Relaxed structures from a DFT study of Cu on Al's site at the Al core of the 30° Shockley partial in AlAs (F-43m)

They can include metastable forms and reference structures, such as a clean host or a free molecule. Learned potentials proposed many of the starting structures, and made any amorphous part.

The defect in the perfect supercell (Al287As288Cu, charge -2), relaxed in r2SCAN:
576
Lattice="20.8685 -19.675 0 20.8685 19.675 0 0 0 16.0646" pbc="T T T"
As 20.866 -17.22 0
Al 23.183 -16.398 0
As 16.23 -13.937 0
As 23.186 -13.939 0
Al 18.549 -13.119 0
Al 25.506 -13.115 -0.001
As 11.593 -10.657 0
As 18.549 -10.658 0
As 25.506 -10.659 0.001
Al 13.912 -9.838 0
Al 20.87 -9.839 0
As 13.912 -7.378 0
As 20.868 -7.38 0
As 27.823 -7.377 0.006
Al 9.273 -6.557 0
Al 16.232 -6.558 0
Al 23.192 -6.562 0
As 9.275 -4.098 0
As 16.232 -4.099 0
As 23.192 -4.102 0
Al 4.631 -3.28 0
Al 11.593 -3.276 0
Al 18.553 -3.28 0
As 4.636 -0.82 0
As 11.594 -0.818 0
As 18.552 -0.821 -0.001
As 25.512 -0.825 -0.001
As 32.459 -0.821 0.006
Al 6.954 0.003 0
Al 13.913 0.006 0
Al 20.873 -0.001 -0.001
As 6.957 2.46 0
As 13.913 2.462 -0.001
As 20.87 2.458 -0.001
As 27.827 2.455 0
As 34.78 2.458 0.001
Al 9.277 3.29 0
Al 16.232 3.288 -0.001
Al 23.19 3.277 -0.001
Al 30.147 3.276 -0.001
Al 37.096 3.275 -0.001
As 23.187 5.737 -0.001
As 30.143 5.739 0
Al 18.545 6.567 0
Al 25.506 6.556 0
Al 32.462 6.556 0
As 25.505 9.017 -0.001
Al 20.858 9.839 0
Al 27.822 9.837 0
Al 13.919 9.91 0.009
As 27.824 12.298 -0.001
Al 16.163 13.084 0.009
Al 23.178 13.114 -0.001
As 23.184 15.574 -0.001
Al 20.858 19.668 0
Al 19.704 -16.401 2.007
As 19.708 -13.939 2.008
As 26.668 -13.935 2.007
Al 15.07 -13.119 2.008
Al 22.027 -13.119 2.008
As 15.071 -10.658 2.008
As 22.027 -10.659 2.009
As 28.99 -10.652 2.004
Al 10.433 -9.838 2.008
Al 17.39 -9.839 2.008
Al 24.349 -9.838 2.007
As 10.434 -7.377 2.008
As 17.39 -7.379 2.008
As 24.343 -7.379 2.011
As 31.314 -7.369 1.992
Al 12.752 -6.557 2.008
Al 19.711 -6.56 2.008
Al 26.669 -6.565 2.004
Al 33.665 -6.591 1.953
As 5.796 -4.098 2.008
As 12.753 -4.098 2.008
As 19.712 -4.101 2.008
As 26.672 -4.102 2.008
As 33.615 -4.114 1.992
Al 8.113 -3.277 2.008
Al 15.073 -3.277 2.008
Al 22.034 -3.283 2.007
Al 29.005 -3.295 1.99
Al 35.928 -3.301 1.991
As 1.158 -0.822 2.008
As 8.116 -0.818 2.008
As 15.073 -0.819 2.007
As 22.031 -0.823 2.007
As 28.988 -0.827 2.008
As 35.936 -0.829 2.004
Al 3.474 -0.001 2.008
Al 10.434 0.006 2.008
Al 17.393 0.002 2.007
Al 24.354 -0.005 2.006
Al 31.308 -0.004 2.004
Al 38.249 -0.011 2.004
As 3.478 2.459 2.008
As 10.435 2.462 2.008
As 17.392 2.458 2.006
As 24.349 2.456 2.007
As 31.301 2.462 2.011
As 38.256 2.454 2.007
Al 5.797 3.283 2.007
Al 12.754 3.29 2.007
Al 19.71 3.281 2.007
Al 26.669 3.274 2.007
Al 33.621 3.274 2.007
As 12.754 5.743 2.005
As 19.709 5.738 2.006
As 26.666 5.736 2.008
As 33.62 5.738 2.009
Al 8.121 6.569 2.004
Al 15.076 6.566 2.011
Al 22.026 6.559 2.007
Al 28.984 6.557 2.008
As 15.073 9.01 2.006
As 22.027 9.017 2.006
As 28.984 9.018 2.008
Al 17.382 9.843 2.011
Al 24.343 9.837 2.007
Al 10.449 9.854 1.991
As 17.397 12.297 2.006
As 24.346 12.296 2.006
Al 19.702 13.11 2.011
Al 26.662 13.117 2.007
As 19.705 15.573 2.005
Al 22.017 16.391 2.007
As 20.867 -17.219 4.016
Al 23.185 -16.397 4.016
As 16.229 -13.94 4.016
As 23.188 -13.937 4.016
Al 18.548 -13.12 4.016
Al 25.509 -13.114 4.015
As 11.592 -10.657 4.016
As 18.549 -10.659 4.016
As 25.509 -10.656 4.016
Al 13.911 -9.838 4.016
Al 20.869 -9.84 4.016
Al 27.835 -9.834 4.011
As 13.911 -7.378 4.016
As 20.867 -7.38 4.018
As 27.831 -7.377 4.014
Al 9.274 -6.557 4.016
Al 16.23 -6.558 4.016
Al 23.189 -6.561 4.017
Al 30.164 -6.567 3.998
As 9.275 -4.097 4.016
As 16.232 -4.099 4.016
As 23.191 -4.101 4.016
As 30.148 -4.104 4.013
As 37.094 -4.106 4.011
Al 4.633 -3.279 4.016
Al 11.593 -3.276 4.016
Al 18.553 -3.281 4.015
Al 25.517 -3.285 4.014
Al 32.476 -3.297 3.998
As 4.637 -0.819 4.016
As 11.594 -0.818 4.016
As 18.552 -0.822 4.015
As 25.509 -0.823 4.016
As 32.461 -0.828 4.014
As 39.414 -0.826 4.015
Al 6.955 0.004 4.016
Al 13.914 0.005 4.016
Al 20.873 -0.002 4.015
Al 27.833 -0.009 4.014
Al 34.779 -0.013 4.011
As 6.957 2.462 4.016
As 13.913 2.461 4.015
As 20.87 2.457 4.015
As 27.826 2.455 4.016
As 34.779 2.454 4.016
Al 9.277 3.288 4.015
Al 16.235 3.279 4.017
Al 23.19 3.277 4.015
Al 30.145 3.277 4.017
Al 37.096 3.272 4.015
As 9.278 5.743 4.015
As 16.235 5.732 4.018
As 23.188 5.736 4.015
As 30.142 5.739 4.017
Al 11.6 6.571 4.013
Al 18.55 6.559 4.017
Al 25.506 6.556 4.016
Al 32.461 6.556 4.016
As 11.597 9.024 4.011
As 18.552 9.015 4.016
As 25.506 9.017 4.015
Al 13.922 9.844 4.011
Al 20.866 9.836 4.017
Al 27.823 9.838 4.015
As 13.909 12.298 4.016
As 20.875 12.295 4.018
As 27.825 12.298 4.015
Al 16.227 13.104 4.011
Al 23.186 13.114 4.017
As 23.186 15.575 4.015
Al 18.539 16.384 4.013
Al 20.861 19.669 4.015
Al 19.705 -16.401 6.024
As 19.708 -13.939 6.024
As 26.668 -13.934 6.024
Al 15.07 -13.121 6.024
Al 22.028 -13.118 6.024
As 15.07 -10.659 6.024
As 22.029 -10.658 6.024
As 28.989 -10.653 6.024
Al 10.433 -9.837 6.024
Al 17.389 -9.84 6.024
Al 24.352 -9.838 6.024
As 10.434 -7.377 6.024
As 17.388 -7.379 6.024
As 24.35 -7.378 6.024
As 31.304 -7.375 6.024
Al 12.752 -6.557 6.024
Al 19.708 -6.56 6.024
Al 26.678 -6.563 6.024
Al 33.633 -6.568 6.024
As 5.797 -4.098 6.024
As 12.753 -4.098 6.024
As 19.711 -4.1 6.024
As 26.671 -4.102 6.024
As 33.618 -4.103 6.024
Al 8.114 -3.276 6.024
Al 15.073 -3.278 6.024
Al 22.033 -3.282 6.024
Al 28.998 -3.291 6.024
Al 35.938 -3.295 6.024
As 1.157 -0.822 6.024
As 8.116 -0.818 6.024
As 15.073 -0.82 6.024
As 22.03 -0.822 6.024
As 28.987 -0.826 6.024
As 35.937 -0.828 6.024
Al 3.474 -0.001 6.024
Al 10.435 0.006 6.024
Al 17.394 -0.002 6.024
Al 24.352 -0.004 6.024
Al 31.31 -0.012 6.024
Al 38.252 -0.01 6.024
As 3.478 2.459 6.024
As 10.436 2.463 6.024
As 17.394 2.453 6.024
As 24.348 2.457 6.024
As 31.302 2.454 6.024
As 38.257 2.454 6.024
Al 5.797 3.283 6.024
Al 12.756 3.287 6.024
Al 19.712 3.278 6.024
Al 26.668 3.275 6.024
Al 33.621 3.272 6.024
As 12.755 5.742 6.024
As 19.712 5.735 6.024
As 26.665 5.737 6.024
As 33.62 5.736 6.024
Al 8.121 6.566 6.024
Al 15.076 6.562 6.024
Al 22.029 6.557 6.024
Al 28.983 6.559 6.024
As 15.074 9.015 6.024
As 22.031 9.015 6.024
As 28.983 9.02 6.024
Al 10.447 9.844 6.024
Al 17.39 9.837 6.024
Al 24.346 9.836 6.024
As 17.392 12.295 6.024
As 24.352 12.296 6.024
Al 19.706 13.111 6.024
Al 26.666 13.117 6.024
As 19.706 15.572 6.024
Al 22.02 16.391 6.024
As 20.867 -17.219 8.032
Al 23.185 -16.397 8.033
As 16.229 -13.94 8.032
As 23.188 -13.937 8.032
Al 18.548 -13.12 8.032
Al 25.509 -13.114 8.033
As 11.592 -10.657 8.032
As 18.549 -10.659 8.032
As 25.509 -10.656 8.033
Al 13.911 -9.838 8.032
Al 20.869 -9.84 8.032
Al 27.835 -9.834 8.037
As 13.911 -7.378 8.032
As 20.867 -7.38 8.031
As 27.831 -7.377 8.034
Al 9.274 -6.557 8.033
Al 16.23 -6.558 8.033
Al 23.189 -6.561 8.031
As 9.275 -4.097 8.032
As 16.232 -4.099 8.032
As 23.191 -4.101 8.032
As 30.148 -4.104 8.035
As 37.094 -4.106 8.037
Al 4.633 -3.279 8.032
Al 11.593 -3.276 8.032
Al 18.553 -3.281 8.033
Al 25.517 -3.285 8.035
As 4.637 -0.819 8.032
As 11.594 -0.818 8.032
As 18.552 -0.822 8.033
As 25.509 -0.823 8.032
As 32.461 -0.828 8.034
As 39.414 -0.826 8.034
Al 6.955 0.004 8.032
Al 13.914 0.005 8.032
Al 20.873 -0.002 8.033
Al 27.833 -0.009 8.035
Al 34.779 -0.013 8.037
As 6.957 2.462 8.032
As 13.913 2.461 8.033
As 20.87 2.457 8.033
As 27.826 2.455 8.032
As 34.779 2.454 8.033
Al 9.277 3.288 8.033
Al 16.235 3.279 8.031
Al 23.19 3.277 8.033
Al 30.145 3.277 8.031
Al 37.096 3.272 8.033
As 9.278 5.743 8.034
As 16.235 5.732 8.03
As 23.188 5.736 8.033
As 30.142 5.739 8.031
Al 11.6 6.571 8.035
Al 18.55 6.559 8.032
Al 25.506 6.556 8.033
Al 32.461 6.556 8.032
As 11.597 9.024 8.037
As 18.552 9.015 8.032
As 25.506 9.017 8.033
Al 13.922 9.844 8.037
Al 20.866 9.836 8.032
Al 27.823 9.838 8.033
As 13.909 12.298 8.033
As 20.875 12.295 8.03
As 27.825 12.298 8.033
Al 16.227 13.104 8.037
Al 23.186 13.114 8.031
As 23.186 15.575 8.033
Al 18.539 16.384 8.035
Al 20.861 19.669 8.033
Al 30.164 -6.567 8.05
Al 32.476 -3.297 8.05
Al 19.704 -16.401 10.041
As 19.708 -13.939 10.04
As 26.668 -13.935 10.041
Al 15.07 -13.119 10.04
Al 22.027 -13.119 10.04
As 15.071 -10.658 10.04
As 22.027 -10.659 10.04
As 28.99 -10.652 10.045
Al 10.433 -9.838 10.04
Al 17.39 -9.839 10.04
Al 24.349 -9.838 10.041
As 10.434 -7.377 10.041
As 17.39 -7.379 10.04
As 24.343 -7.379 10.037
Al 12.752 -6.557 10.041
Al 19.711 -6.56 10.04
Al 26.669 -6.565 10.044
As 5.796 -4.098 10.041
As 12.753 -4.098 10.04
As 19.712 -4.101 10.04
As 26.672 -4.102 10.04
Al 8.113 -3.277 10.04
Al 15.073 -3.277 10.04
Al 22.034 -3.283 10.041
As 1.158 -0.822 10.041
As 8.116 -0.818 10.04
As 15.073 -0.819 10.041
As 22.031 -0.823 10.041
As 28.988 -0.827 10.04
As 35.936 -0.829 10.045
Al 3.474 -0.001 10.04
Al 10.434 0.006 10.04
Al 17.393 0.002 10.041
Al 24.354 -0.005 10.042
Al 31.308 -0.004 10.045
Al 38.249 -0.011 10.044
As 3.478 2.459 10.04
As 10.435 2.462 10.041
As 17.392 2.458 10.042
As 24.349 2.456 10.041
As 31.301 2.462 10.037
As 38.256 2.454 10.041
Al 5.797 3.283 10.041
Al 12.754 3.29 10.041
Al 19.71 3.281 10.041
Al 26.669 3.274 10.041
Al 33.621 3.274 10.041
As 12.754 5.743 10.044
As 19.709 5.738 10.042
As 26.666 5.736 10.041
As 33.62 5.738 10.04
Al 8.121 6.569 10.044
Al 15.076 6.566 10.037
Al 22.026 6.559 10.041
Al 28.984 6.557 10.04
As 15.073 9.01 10.042
As 22.027 9.017 10.042
As 28.983 9.018 10.041
Al 17.382 9.843 10.038
Al 24.343 9.837 10.041
As 17.397 12.297 10.042
As 24.346 12.296 10.042
Al 19.702 13.11 10.037
Al 26.662 13.117 10.041
As 19.705 15.573 10.044
Al 22.017 16.391 10.041
As 31.314 -7.369 10.057
Al 33.665 -6.591 10.095
As 33.615 -4.114 10.057
Al 29.005 -3.295 10.058
Al 35.928 -3.301 10.057
Al 10.449 9.854 10.057
As 20.866 -17.22 12.048
Al 23.183 -16.398 12.048
As 16.23 -13.937 12.048
As 23.186 -13.939 12.048
Al 18.549 -13.119 12.048
Al 25.506 -13.115 12.049
As 11.593 -10.657 12.048
As 18.549 -10.658 12.048
As 25.506 -10.659 12.048
Al 13.912 -9.838 12.048
Al 20.87 -9.839 12.048
As 13.912 -7.378 12.048
As 20.868 -7.38 12.048
As 27.823 -7.377 12.042
Al 9.273 -6.557 12.049
Al 16.232 -6.558 12.048
Al 23.192 -6.562 12.049
As 9.275 -4.098 12.048
As 16.232 -4.099 12.048
As 23.192 -4.102 12.048
Al 4.631 -3.28 12.049
Al 11.593 -3.276 12.048
Al 18.553 -3.28 12.049
As 4.636 -0.82 12.048
As 11.594 -0.818 12.048
As 18.552 -0.821 12.049
As 25.512 -0.825 12.049
As 32.459 -0.821 12.042
As 39.414 -0.827 12.05
Al 6.954 0.003 12.048
Al 13.913 0.006 12.049
Al 20.873 -0.001 12.049
As 6.957 2.46 12.048
As 13.913 2.462 12.049
As 20.87 2.458 12.049
As 27.827 2.455 12.048
As 34.78 2.458 12.048
Al 9.277 3.29 12.049
Al 16.232 3.288 12.049
Al 23.19 3.277 12.049
Al 30.147 3.276 12.049
Al 37.096 3.275 12.049
As 9.279 5.743 12.05
As 23.187 5.737 12.049
As 30.143 5.739 12.048
Al 18.545 6.567 12.049
Al 25.506 6.556 12.049
Al 32.462 6.556 12.048
As 25.505 9.017 12.049
Al 20.858 9.839 12.049
Al 27.822 9.837 12.049
Al 13.919 9.91 12.04
As 27.824 12.298 12.049
Al 16.163 13.084 12.04
Al 23.178 13.114 12.049
As 23.184 15.574 12.049
Al 20.858 19.668 12.049
Al 27.83 -9.831 12.056
Al 30.173 -6.59 12.109
As 30.162 -4.114 12.052
As 37.086 -4.115 12.061
Al 25.519 -3.288 12.051
Al 32.5 -3.299 12.109
Al 27.837 -0.01 12.051
Al 34.775 -0.009 12.056
As 16.229 5.741 12.051
Al 11.598 6.589 12.051
As 11.602 9.034 12.061
As 18.544 9.021 12.05
As 13.878 12.32 12.111
As 20.864 12.297 12.051
Al 18.52 16.38 12.051
Al 19.707 -16.397 14.056
As 19.709 -13.936 14.056
As 26.662 -13.942 14.056
Al 15.071 -13.119 14.056
Al 22.028 -13.117 14.056
As 15.071 -10.657 14.056
As 22.028 -10.658 14.056
As 28.986 -10.664 14.056
Al 10.433 -9.837 14.056
Al 17.39 -9.839 14.056
Al 24.35 -9.838 14.056
Al 31.295 -9.765 14.056
As 10.434 -7.377 14.056
As 17.39 -7.378 14.056
As 24.347 -7.379 14.056
As 31.372 -7.355 14.056
Al 12.753 -6.557 14.056
Al 19.711 -6.56 14.056
Al 26.677 -6.569 14.056
Cu 33.621 -6.562 14.056
As 33.621 -4.175 14.056
As 5.796 -4.098 14.056
As 12.753 -4.098 14.056
As 19.712 -4.101 14.056
As 26.675 -4.105 14.056
Al 8.113 -3.277 14.056
Al 15.073 -3.277 14.056
Al 22.035 -3.283 14.056
Al 29.011 -3.299 14.056
Al 35.867 -3.299 14.056
As 1.155 -0.824 14.056
As 8.116 -0.818 14.056
As 15.073 -0.819 14.056
As 22.032 -0.823 14.056
As 28.992 -0.829 14.056
As 35.945 -0.822 14.056
Al 3.471 -0.004 14.056
Al 10.434 0.007 14.056
Al 17.393 0.002 14.056
Al 24.355 -0.006 14.056
Al 31.315 -0.009 14.056
Al 38.249 -0.003 14.056
As 3.475 2.455 14.056
As 10.436 2.463 14.056
As 17.392 2.459 14.056
As 24.349 2.456 14.056
As 31.302 2.459 14.056
As 38.261 2.461 14.056
Al 5.793 3.279 14.056
Al 12.754 3.294 14.056
Al 19.71 3.282 14.056
Al 26.67 3.274 14.056
Al 33.621 3.275 14.056
As 12.754 5.746 14.056
As 19.708 5.739 14.056
As 26.666 5.736 14.056
As 33.621 5.739 14.056
Al 8.113 6.566 14.056
Al 15.069 6.588 14.056
Al 22.025 6.56 14.056
Al 28.984 6.557 14.056
As 15.057 9.032 14.056
As 22.025 9.018 14.056
As 28.984 9.018 14.056
Al 24.341 9.837 14.056
Al 17.367 9.852 14.056
As 17.37 12.304 14.056
As 24.346 12.296 14.056
Al 19.678 13.108 14.056
Al 26.661 13.117 14.056
As 19.701 15.571 14.056
Al 22.013 16.389 14.056
Al 30.172 -6.59 16.004
Al 32.5 -3.299 16.004
As 13.878 12.319 16.002
Al 27.83 -9.831 16.056
As 30.162 -4.114 16.061
As 37.086 -4.115 16.051
Al 25.519 -3.288 16.062
As 39.414 -0.827 16.063
Al 27.837 -0.01 16.062
Al 34.775 -0.009 16.056
As 9.279 5.743 16.063
As 16.229 5.741 16.062
Al 11.598 6.589 16.061
As 11.602 9.034 16.052
As 18.544 9.021 16.062
As 20.864 12.297 16.062
Al 18.52 16.38 16.061
